Simulation summary

formula; symmetry; case; method; remark; result
BiSb3Te6; Cm; neutral Te-on-Sb antisite (site 2 of 3), 30-atom cell, from the pure elements; MACE-MPA-0+D3(BJ) (machine-learned potential); -; formation energy 0.63 eV
K2Au3; Immm, orthorhombic; -; DFT (PBEsol); -; E_form -0.25 eV/atom
Ti2Pd3 (001); Cmcm, orthorhombic; thickness t = 6.9 Å; MACE-MPA-0 (machine-learned potential); -; surface energy 1.44 J/m²
Pt; -; Ag on a lattice site, 1 out of 27; AM05; doubtful: it includes the strain energy of another functional's geometry; ΔE_sub 0.24 eV
Zr2CSn MAX phase (11-20); -; thickness t = 6.7 Å; DFT (PBEsol); -; surface energy 2.15 J/m²
Ga4Se3S; -; Ge incorporated on the Ga sublattice (site 4 of 4) in a sheet, 1 out of 16; SCAN; doubtful; work function φ 4.23 eV
wurtzite BeSe (11-20); P6_3mc, hexagonal; thickness t = 7.3 Å; PET-MAD-S 1.6+D3(BJ) (machine-learned potential); -; surface energy 0.65 J/m²
Fe3CoPdNi (010); Cm, monoclinic; thickness t = 5.4 Å; r2SCAN meta-GGA; doubtful: it includes the strain energy of another functional's geometry; surface energy 2.24 J/m²